Simulation summary

Sn4Si7C in Pm, (010) biaxial strain, ε = -1% | r²SCAN | cell parameter a: 6.901 Å | b-axis length: 4.006 Å | cell parameter along the c axis: 9.604 Å | theoretical density: 4.276 g/cm^3 | nearest-neighbor distance averaged over all atoms: 2.309 Å | distance from carbon to the closest atom in its first coordination shell: 1.904 Å
NiSb4Te7 in P-3m1, 8 GPa | r2SCAN+rVV10 | cell parameter a: 4.000 Å | cell parameter along the c axis: 22.45 Å | theoretical density: 7.680 g/cm^3 | nearest-neighbor distance averaged over all atoms: 2.863 Å | distance from tellurium to the closest atom in its first coordination shell: 2.637 Å | maximum distance from Te to its first-shell neighbors: 3.047 Å
Pd3Co5 in R3m, spin polarization neglected | r²SCAN | cell parameter a: 2.581 Å | cell parameter along the c axis: 49.88 Å | theoretical density: 10.63 g/cm^3 | nearest-neighbor distance averaged over all atoms: 2.481 Å
Hf5S6Te4 in P3m1 | r2SCAN+D3(BJ) | cell parameter a: 3.749 Å | cell parameter along the c axis: 31.37 Å | theoretical density: 6.937 g/cm^3 | nearest-neighbor distance averaged over all atoms: 2.626 Å | distance from hafnium to the closest atom in its first coordination shell: 2.524 Å | maximum distance from Hf to its first-shell neighbors: 2.565 Å
Pd3Cu2AuPt2 in C2/m, +3.6% uniaxial strain parallel to [010] | r²SCAN | cell parameter a: 7.651 Å | b-axis length: 8.079 Å | cell parameter along the c axis: 5.374 Å | theoretical density: 14.52 g/cm^3 | nearest-neighbor distance averaged over all atoms: 2.687 Å | distance from palladium to the closest atom in its first coordination shell: 2.687 Å
Hg2SeTe in R3m | PBEsol | cell parameter a: 4.481 Å | cell parameter along the c axis: 43.84 Å | theoretical density: 7.941 g/cm^3 | nearest-neighbor distance averaged over all atoms: 2.715 Å
Pt4Pd2Ge3 in Amm2, +1% uniaxial strain parallel to [010] | r²SCAN | cell parameter a: 3.587 Å | b-axis length: 11.76 Å | cell parameter along the c axis: 6.569 Å | theoretical density: 14.51 g/cm^3 | nearest-neighbor distance averaged over all atoms: 2.503 Å | distance from germanium to the closest atom in its first coordination shell: 2.440 Å
MoZn2O4 in C2/c, -1.2% uniaxial strain parallel to [010] | r²SCAN | cell parameter a: 7.877 Å | b-axis length: 10.79 Å | cell parameter along the c axis: 4.799 Å | theoretical density: 5.229 g/cm^3 | nearest-neighbor distance averaged over all atoms: 1.864 Å | distance from molybdenum to the closest atom in its first coordination shell: 1.772 Å
Hg3SeTe2 in Cc | r²SCAN | cell parameter a: 7.894 Å | b-axis length: 13.69 Å | cell parameter along the c axis: 7.893 Å | theoretical density: 7.729 g/cm^3 | nearest-neighbor distance averaged over all atoms: 2.743 Å | cell angle beta (conventional cell): 109.4 deg
PF3 in P63 | rev-vdW-DF2 | cell parameter a: 5.882 Å | cell parameter along the c axis: 4.847 Å | theoretical density: 2.012 g/cm^3 | nearest-neighbor distance averaged over all atoms: 1.610 Å | distance from phosphorus to the closest atom in its first coordination shell: 1.610 Å | maximum distance from P to its first-shell neighbors: 1.610 Å
MgHf4C2As in P-6m2, +1.6% uniaxial strain parallel to [0001] | r²SCAN | cell parameter a: 3.333 Å | cell parameter along the c axis: 14.29 Å | theoretical density: 10.11 g/cm^3 | nearest-neighbor distance averaged over all atoms: 2.473 Å | distance from magnesium to the closest atom in its first coordination shell: 3.333 Å | maximum distance from Mg to its first-shell neighbors: 3.333 Å
Ag8Ni in I4/mmm | r²SCAN | cell parameter a: 8.616 Å | cell parameter along the c axis: 4.004 Å | theoretical density: 10.30 g/cm^3 | nearest-neighbor distance averaged over all atoms: 2.809 Å | distance from nickel to the closest atom in its first coordination shell: 2.810 Å | maximum distance from Ni to its first-shell neighbors: 2.829 Å